Simulation summary

orthorhombic Co2TiWO8 (Amm2, no. 38) / PET-OMat-S (machine-learned potential) (remark: not the ground state) / volume 13 Å³/atom
Sb5GaN4As2 (P31m) / DFT-PBEsol (remark: without LO-TO splitting) / highest zone-center phonon 559 cm-1
rhombohedral ordered Sn0.2Si0.8C (R3m, no. 160) / GFN1-xTB (tight binding) / electron effective mass 0.66 m_e
PbSrZr2O6 (R3m), on the lattice of PbCaZr2O6 / DFT-PBEsol / computed band gap 3.6 eV